{"formula": "ThCr2Si2-type BaRh2As2", "sg": "I4/mmm", "case": "(101) surface, 11.5 Å film", "xc": "DFT-PBE", "remark": "doubtful: it includes the strain energy of another functional's geometry", "specific surface energy [J/m2]": 0.71}
{"formula": "wurtzite ZnS", "sg": "P63mc", "case": "(10-10) surface, 9.8 Å film", "xc": "DFT-PBEsol", "specific surface energy [J/m2]": 0.47}
{"formula": "SnGe4C", "sg": "P3m1", "case": "(11-20) surface, 3.9 Å film", "xc": "PET-OMat-S (machine-learned potential)", "specific surface energy [J/m2]": 0.25}
{"formula": "ordered AlP0.75As0.25(11-20) surface", "sg": "R3m, No. 160", "case": "t_film = 9.8 Å", "xc": "DFT-r2SCAN", "remark": "doubtful: it includes the strain energy of another functional's geometry", "specific surface energy [J/m2]": 0.98}
{"formula": "Na3As-type trilithium phosphide(10-10) surface", "case": "t_film = 3.6 Å", "xc": "DFT-PBEsol", "specific surface energy [J/m2]": 0.97}
{"formula": "PtSn4(001) surface", "sg": "Ccce, No. 68", "case": "t_film = 12.8 Å", "xc": "DFT-PBEsol", "specific surface energy [J/m2]": 0.80}
{"formula": "cerussite (PbCO3)", "sg": "Pnma", "case": "(001) surface, 17.1 Å film", "xc": "DFT-PBE", "specific surface energy [J/m2]": 0.25}
{"formula": "hcp elemental iron(10-10) surface", "sg": "P6_3/mmc, No. 194", "case": "t_film = 8.5 Å", "measured": "Fe (δ, Im-3m): mean surface energy 1.91 J/m² (at melting point, in argon, zero creep)", "xc": "DFT-PBE", "remark": "doubtful", "specific surface energy [J/m2]": 3.26}
{"formula": "dititanium trioxide(0001) surface", "sg": "R-3c, No. 167", "case": "t_film = 6.9 Å", "xc": "PET-OMat-S (machine-learned potential)", "specific surface energy [J/m2]": 1.22}
{"formula": "lacunar spinel GaSe8Ta4(001) surface", "case": "t_film = 15.5 Å", "xc": "r2SCAN+rVV10", "remark": "doubtful: it includes the strain energy of another functional's geometry", "specific surface energy [J/m2]": 0.49}
{"formula": "IrSbTe(100) surface", "sg": "Pca2_1, No. 29", "case": "t_film = 16.0 Å", "xc": "DFT-r2SCAN", "remark": "doubtful: it includes the strain energy of another functional's geometry", "specific surface energy [J/m2]": 1.10}
{"formula": "CoNi2Pd(010) surface", "sg": "C2/m, No. 12", "case": "t_film = 5.2 Å", "xc": "DFT-PBE", "specific surface energy [J/m2]": 1.97}
{"formula": "HfN6Ti5(100) surface", "sg": "C2/m, No. 12", "case": "t_film = 19.4 Å", "xc": "DFT-r2SCAN", "specific surface energy [J/m2]": 1.80}
{"formula": "CN2Nb2Zr(001) surface", "sg": "I4/mmm, No. 139", "case": "t_film = 6.7 Å", "xc": "DFT-PBEsol", "specific surface energy [J/m2]": 1.39}
{"formula": "Ga6TaY(100) surface", "sg": "I4mm, No. 107", "case": "t_film = 6.0 Å", "xc": "DFT-PBE", "specific surface energy [J/m2]": 1.12}
{"formula": "KLaO6Ti2(100) surface", "sg": "I-42m, No. 121", "case": "t_film = 5.5 Å", "xc": "DFT (LDA)", "remark": "doubtful: it includes the strain energy of another functional's geometry", "specific surface energy [J/m2]": 1.08}
{"formula": "PbSSnTe(11-20) surface", "sg": "R3m, No. 160", "case": "t_film = 8.6 Å", "xc": "DFT-PBEsol", "specific surface energy [J/m2]": 0.30}
{"formula": "CoFeNi2(110) surface", "sg": "Pmmm, No. 47", "case": "t_film = 4.0 Å", "xc": "MACE-MPA-0 (machine-learned potential)", "specific surface energy [J/m2]": 1.88}
{"formula": "CaF2HfO2(11-20) surface", "sg": "R3m, No. 160", "case": "t_film = 3.7 Å", "xc": "SevenNet-l3i5 (machine-learned potential)", "specific surface energy [J/m2]": 0.45}
{"formula": "titanium monosilicide(010) surface", "sg": "Cmmm, No. 65", "case": "t_film = 8.3 Å", "xc": "DFT-PBEsol", "specific surface energy [J/m2]": 1.39}
{"formula": "BiPd", "sg": "P63/mmc", "case": "(10-10) surface, 11.1 Å film", "xc": "PW91", "remark": "doubtful: it includes the strain energy of another functional's geometry", "specific surface energy [J/m2]": 0.65}
{"formula": "PtNi5", "sg": "C2/m", "case": "(100) surface, 6.1 Å film", "xc": "MEAM (force field)", "specific surface energy [J/m2]": 1.50}
{"formula": "InN5Sc2Y2(100) surface", "sg": "C2/m, No. 12", "case": "t_film = 4.8 Å", "xc": "DFT-PBE", "specific surface energy [J/m2]": 2.62}
{"formula": "O4PtRu(100) surface", "sg": "Cmmm, No. 65", "case": "t_film = 12.9 Å", "xc": "DFT-PBE", "specific surface energy [J/m2]": 1.10}
{"formula": "ordered Ta0.2Nb0.8Ru(100) surface", "sg": "C2/m, No. 12", "case": "t_film = 13.2 Å", "xc": "DFT-r2SCAN", "specific surface energy [J/m2]": 2.48}
{"formula": "alpha-gallium sesquioxide(0001) surface", "sg": "R-3c, No. 167", "case": "t_film = 9.1 Å", "xc": "DFT (LDA)", "remark": "doubtful: it includes the strain energy of another functional's geometry", "specific surface energy [J/m2]": 1.16}
{"formula": "AuAg6", "sg": "R-3", "case": "(11-20) surface, 3.8 Å film", "xc": "PET-OMat-S (machine-learned potential)", "specific surface energy [J/m2]": 0.83}
{"formula": "fcc cobalt metal(001) surface", "case": "t_film = 3.5 Å", "measured": "Co (Fm-3m): mean surface energy 2.282 J/m² (high temperature, near melting point)", "xc": "DFT-PBE", "specific surface energy [J/m2]": 2.45}
{"formula": "FePd", "sg": "R-3m", "case": "(11-20) surface, 8.2 Å film", "xc": "PET-OMat-S (machine-learned potential)", "specific surface energy [J/m2]": 1.74}
{"formula": "Cr2TiS4", "sg": "C2/m", "case": "(001) surface, 5.3 Å film", "xc": "DFT-PBEsol", "specific surface energy [J/m2]": 0.40}
{"formula": "NiPdSn2(100) surface", "sg": "Pmn2_1, No. 31", "case": "t_film = 3.9 Å", "xc": "PET-OMat-S (machine-learned potential)", "specific surface energy [J/m2]": 0.89}
{"formula": "indium(II) telluride(101) surface", "sg": "I4/mcm, No. 140", "case": "t_film = 10.8 Å", "xc": "WC", "remark": "doubtful: it includes the strain energy of another functional's geometry", "specific surface energy [J/m2]": 0.48}